compound & space group & case & functional & remark & result \\
\hline
Ga6Te5Se & - & nanosheet & r2SCAN+D3(BJ)-ATM & - & calculated largest energy gap near the Fermi level 1.796 eV; calculated E_LUMO − E_HOMO 1.796 eV \\
Ba2VO4 & I4/mmm & - & GGA-PBEsol & - & density of states within about 0.2 eV of the Fermi energy 0.401 states/eV per atom; spin polarisation near the Fermi level 83.12 %; largest atomic spin magnetic moment 0.582 μB \\
Co2Pt5Ni5 & C2/m & neutral N interstitial, 36-atom cell & optPBE-vdW & doubtful & net spin magnetisation per cell 22.78 μB \\
(11-20) MgScIr2Ga2 surface & P-3m1 & 8.7 Å thick film & HSE06 hybrid DFT & doubtful & density of states within about 0.2 eV of the Fermi energy 0.333 states/eV per atom \\